Calculated properties

Crystal & Symmetry & Functional & Remark & Result \\
\hline
alpha-NiS & No. 194 & DFT-PBE & - & lowest optical phonon at the zone centre (negative if imaginary) 86.92 cm⁻¹ \\
NaLiAl$_2$Se$_4$ & No. 123 & PET-OMAD-S (machine-learned potential) & without LO-TO splitting & highest zone-center phonon 341 cm-1 \\